{"formula": "tetragonal SrCoHgGa2", "sg": "P4/mmm", "xc": "optB88-vdW+SOC", "mean density of states in a window of roughly ±0.2 eV centred on EF [states/eV per atom]": 0.634}